Mn3Co4 (space group I4/mmm, tetragonal); MACE-MPA-0 (machine-learned potential) (remark: without LO-TO splitting); highest zone-center phonon frequency: 247 cm⁻¹
Li4IrO4 (space group I4/m, tetragonal); HISS (remark: not the ground state; without LO-TO splitting); highest zone-center phonon frequency: 789 cm⁻¹
AlMo3 (space group Fm-3m, cubic); PET-OMat-S (machine-learned potential) (remark: without LO-TO splitting); highest zone-center phonon frequency: 320 cm⁻¹
Hg3SeTe2 (space group I-4m2), at 2 GPa; Stillinger-Weber (force field) (remark: without LO-TO splitting); highest zone-center phonon frequency: 211 cm⁻¹
Fe8Hg (space group I4/mmm, tetragonal); PET-OMat-S (machine-learned potential) (remark: without LO-TO splitting); highest zone-center phonon frequency: 308 cm⁻¹
Sc2V2SiGe (space group I4mm, tetragonal); PET-OMat-S (machine-learned potential) (remark: without LO-TO splitting); highest zone-center phonon frequency: 338 cm⁻¹
ScHfAl4 (space group F-43m, cubic); DFT (PBEsol) (remark: without LO-TO splitting); highest zone-center phonon frequency: 494 cm⁻¹
Rh3IrAl4 (space group P4/mmm, tetragonal); SevenNet-0 (machine-learned potential) (remark: without LO-TO splitting); highest zone-center phonon frequency: 382 cm⁻¹
URhGa5 (space group P4/mmm, tetragonal); DFT (PBEsol) (remark: without LO-TO splitting); highest zone-center phonon frequency: 255 cm⁻¹
AsCl3 (space group R-3), at 1.5 GPa; HSE06+D3 (remark: without LO-TO splitting); highest zone-center phonon frequency: 409 cm⁻¹
TaAu8 (space group I4/mmm, tetragonal); EAM (force field) (remark: doubtful: it relaxed to a cell whose proportions differ from the given one's by over 8%; without LO-TO splitting); highest zone-center phonon frequency: 129 cm⁻¹
Si2GeSn (space group Pmm2, orthorhombic), under biaxial strain of +3% in the (001) plane; DFT (LDA) (remark: without LO-TO splitting); highest zone-center phonon frequency: 421 cm⁻¹